Computed values

We ran r²SCAN+rVV10 on tetragonal Cs$_2$Cd$_5$SnSe$_8$ [P-42m] and found that its ρ is 5.32 g cm⁻³, its formation energy with respect to competing phases is 152 meV per atom and its atomisation energy per atom is 2.81 eV atom⁻¹.
When tetragonal LiBe$_2$GaSe$_4$ [I-42m] is calculated with r²SCAN+rVV10, the ρ is 4.35 g cm⁻³, the formation energy with respect to competing phases is 38 meV per atom and the atomisation energy per atom is 3.86 eV atom⁻¹.
We ran r²SCAN+rVV10 on monoclinic TaO$_2$ [C2/m] and found that its ρ is 10.20 g cm⁻³, its formation energy with respect to competing phases is 71 meV per atom, its atomisation energy per atom is 7.55 eV atom⁻¹ and its total density of states (TDOS) at E$_F$ is 0.14 per eV per atom. As measured, TaO2 (tetragonal, P42/mnm) has a density of 10 g/cm³ (298 K).
When orthorhombic ordered Ge$_{0.9}$Si$_{0.1}$ [Imm2] is calculated with r²SCAN, the ρ is 5.03 g cm⁻³, the formation energy with respect to competing phases is 3 meV per atom and the atomisation energy per atom is 3.96 eV atom⁻¹.
When orthorhombic LaZn$_2$ [Imma] is calculated with r²SCAN, the ρ is 6.75 g cm⁻³, the formation energy with respect to competing phases is -47 meV per atom, the atomisation energy per atom is 2.69 eV atom⁻¹ and the total density of states (TDOS) at E$_F$ is 0.87 per eV per atom.
We ran r²SCAN on rhombohedral ScW$_2$B$_6$ [R-3m] and found that its ρ is 9.47 g cm⁻³, its formation energy with respect to competing phases is 15 meV per atom, its atomisation energy per atom is 6.94 eV atom⁻¹ and its total density of states (TDOS) at E$_F$ is 0.18 per eV per atom.
When rhombohedral KTl$_6$In$_7$S$_{14}$ [R-3] is calculated with r²SCAN, the ρ is 6.17 g cm⁻³, the formation energy with respect to competing phases is 5 meV per atom and the atomisation energy per atom is 3.32 eV atom⁻¹.
When monoclinic UMgLi₃O₄N [#8] is calculated with r²SCAN, the ρ is 5.83 g cm⁻³, the formation energy with respect to competing phases is 38 meV per atom and the atomisation energy per atom is 5.27 eV atom⁻¹.
When rhombohedral CsY$_4$BiTe$_4$ [R3m] is calculated with r²SCAN, the ρ is 5.95 g cm⁻³, the formation energy with respect to competing phases is 15 meV per atom, the atomisation energy per atom is 4.36 eV atom⁻¹ and the total density of states (TDOS) at E$_F$ is 0.36 per eV per atom.
We ran r²SCAN+U on orthorhombic Ba$_8$Sr$_2$Mg$_2$Al$_2$OsTa$_2$W$_3$O$_{30}$ [Immm] and found that its ρ is 7.62 g cm⁻³ and its formation energy with respect to competing phases is 67 meV per atom.
When monoclinic BiAlSe$_2$ [C2/c] is calculated with r²SCAN+rVV10, the ρ is 6.58 g cm⁻³, the atomisation energy per atom is 3.61 eV atom⁻¹ and the total density of states (TDOS) at E$_F$ is 0.112 per eV per atom.
When rhombohedral CoFe$_2$TcO$_6$ [R3] is calculated with r²SCAN+U, the ρ is 5.81 g cm⁻³ and the formation energy with respect to competing phases is 23 meV per atom.
We ran r²SCAN on tetragonal CdAl$_2$GeP$_4$ [I-42m] and found that its ρ is 3.52 g cm⁻³, its formation energy with respect to competing phases is 4 meV per atom and its atomisation energy per atom is 3.66 eV atom⁻¹.
We ran r²SCAN+rVV10 on hexagonal BiTaSe$_2$ [P-6m2] and found that its ρ is 9.51 g cm⁻³, its formation energy with respect to competing phases is 34 meV per atom, its atomisation energy per atom is 4.74 eV atom⁻¹ and its total density of states (TDOS) at E$_F$ is 0.28 per eV per atom.
When MnAlAsSe [Pmm2] is calculated with r²SCAN, the ρ is 4.11 g cm⁻³, the formation energy with respect to competing phases is 17 meV per atom and the atomisation energy per atom is 3.82 eV atom⁻¹.
When ZnRu2Te5 [Imm2] is calculated with r²SCAN+rVV10, the ρ is 7.78 g cm⁻³, the formation energy with respect to competing phases is 170 meV per atom and the atomisation energy per atom is 3.72 eV atom⁻¹.
When Pr2NiAs2 [P63/mmc] is calculated with r²SCAN, the ρ is 7.05 g cm⁻³, the formation energy with respect to competing phases is 46 meV per atom and the total density of states (TDOS) at E$_F$ is 0.27 per eV per atom.
We ran r²SCAN on rhombohedral CoRu$_3$Sb$_9$Te$_3$ [R-3] and found that its ρ is 7.68 g cm⁻³, its formation energy with respect to competing phases is 12 meV per atom and its atomisation energy per atom is 3.59 eV atom⁻¹.
We ran r²SCAN+rVV10 on hexagonal WSeS [P-6m2] and found that its ρ is 8.43 g cm⁻³, its formation energy with respect to competing phases is 13 meV per atom and its atomisation energy per atom is 5.46 eV atom⁻¹.
When monoclinic Sc$_4$Se$_3$S$_2$ [C2/m] is calculated with r²SCAN+rVV10, the ρ is 4.18 g cm⁻³, the formation energy with respect to competing phases is 39 meV per atom, the atomisation energy per atom is 5.49 eV atom⁻¹ and the total density of states (TDOS) at E$_F$ is 0.41 per eV per atom.
We ran r²SCAN on orthorhombic Ca$_5$In$_2$Sb$_2$P$_4$ [Pbam] and found that its ρ is 3.97 g cm⁻³, its formation energy with respect to competing phases is 26 meV per atom and its atomisation energy per atom is 3.62 eV atom⁻¹.
We ran r²SCAN+rVV10 on CaSb2Te4 [R-3m] and found that its ρ is 5.70 g cm⁻³, its formation energy with respect to competing phases is 42 meV per atom and its atomisation energy per atom is 3.13 eV atom⁻¹.
When tetragonal Hg$_2$PoSe [I-42d] is calculated with r²SCAN+rVV10, the ρ is 8.61 g cm⁻³, the formation energy with respect to competing phases is 34 meV per atom, the atomisation energy per atom is 1.77 eV atom⁻¹ and the total density of states (TDOS) at E$_F$ is 0.01 per eV per atom.
When PtBe4Al [R-3m] is calculated with r²SCAN, the ρ is 7.20 g cm⁻³, the formation energy with respect to competing phases is 61 meV per atom, the atomisation energy per atom is 4.50 eV atom⁻¹ and the total density of states (TDOS) at E$_F$ is 0.16 per eV per atom.
We ran r²SCAN on LiCa2Pd6 [Fm-3m] and found that its ρ is 7.87 g cm⁻³, its formation energy with respect to competing phases is 135 meV per atom, its atomisation energy per atom is 3.83 eV atom⁻¹ and its total density of states (TDOS) at E$_F$ is 0.36 per eV per atom.
We ran r²SCAN on monoclinic BeAlSiO$_3$N [P2$_1$/m] and found that its ρ is 3.02 g cm⁻³, its formation energy with respect to competing phases is 40 meV per atom and its atomisation energy per atom is 6.28 eV atom⁻¹.
When antifluorite Mg2Ge [Fm-3m] is calculated with r²SCAN, the ρ is 3.12 g cm⁻³, the formation energy with respect to competing phases is -101 meV per atom and the atomisation energy per atom is 2.79 eV atom⁻¹. As measured, it has a density of 3.08 g/cm³ (antifluorite).
We ran rev-vdW-DF2 on tetragonal BaC$_2$ and found that its ρ is 3.95 g cm⁻³ and its formation energy with respect to competing phases is 122 meV per atom. As measured, it has a density of 3.895 g/cm³ (tetragonal, X-ray).
We ran r²SCAN+rVV10 on NaCaMgSbO [Pmmm] and found that its ρ is 3.97 g cm⁻³, its formation energy with respect to competing phases is 217 meV per atom and its atomisation energy per atom is 3.74 eV atom⁻¹.
We ran r²SCAN on GaAl2F7 [Pmc21] and found that its ρ is 3.49 g cm⁻³, its formation energy with respect to competing phases is 33 meV per atom and its atomisation energy per atom is 5.05 eV atom⁻¹.
We ran r²SCAN on Ni2InGa [P63/mmc] and found that its ρ is 8.81 g cm⁻³, its formation energy with respect to competing phases is 21 meV per atom, its atomisation energy per atom is 3.91 eV atom⁻¹ and its total density of states (TDOS) at E$_F$ is 0.43 per eV per atom.
When monoclinic Be$_2$SiS$_4$ [P2$_1$] is calculated with r²SCAN+rVV10, the ρ is 2.42 g cm⁻³, the formation energy with respect to competing phases is 46 meV per atom and the atomisation energy per atom is 4.53 eV atom⁻¹.